First-principles data

Compound; Case; Theory; Remark; Result
bond scission of adsorbed MoO2Cl that gives MoOCl* and O* on molybdenum (321); -; optB88-vdW//rev-vdW-DF2; the same calculation in rev-vdW-DF2 missed its lab check; activation energy from the adsorbed reactant 0.46 eV
CH2CCC* → CH2C* + C2* on Ru(10-15); -; r2SCAN+rVV10//rev-vdW-DF2; the same calculation in rev-vdW-DF2 missed its lab check; activation energy from the adsorbed reactant 0.96 eV
acac ligand fragmentation (acac* → CH3C(O)CHC(CH2)O* + H*) on Rh(211); acac: acetylacetonate; r2SCAN+rVV10//rev-vdW-DF2; "the same calculation in rev-vdW-DF2 missed its lab check; the slab's lower magnetic state isn't used"; activation energy from the adsorbed reactant 0.52 eV
Mo(NH)F3(ad) → MoNF3(ad) + H(ad) on β-Mo2N(001) (Mo/N-terminated); -; rev-vdW-DF2; this method missed its lab check; activation energy from the adsorbed reactant 1.09 eV
MoSi2(10-11) surface reaction SiHOH* → SiOH* + H* (hexagonal crystal structure, Si-terminated slab); -; r2SCAN+rVV10//rev-vdW-DF2; "the same calculation in rev-vdW-DF2 missed its lab check; the saddle has no imaginary mode on a rigid slab"; activation energy from the adsorbed reactant 0.25 eV
reaction Ir(C2H4)2(Cp)* → Ir(C2H4)2* + (Cp)* on Ir(111); -; rev-vdW-DF2; "this method missed its lab check; the path may rise further; only an estimate, as no saddle converged"; "activation energy from the adsorbed reactant 0.56 eV; apparent activation energy relative to the gas-phase reactant -0.51 eV"
formation of CH3* and SiI3* from SiI3CH3* on (021)-oriented C49-TiSi2 with silicon termination (axis convention a < c < b); -; RPBE//rev-vdW-DF2; "a lower path, on which other bonds change too, may exist; only an estimate, as no saddle converged; the reactant is unbound in this method, so this means little"; activation energy from the adsorbed reactant 1.04 eV
elementary step CNH2* → NH2* + C* on TaSi2(10-12) with Si termination; -; rev-vdW-DF2; "this method missed its lab check; the surface itself rearranges"; activation energy from the adsorbed reactant 1.16 eV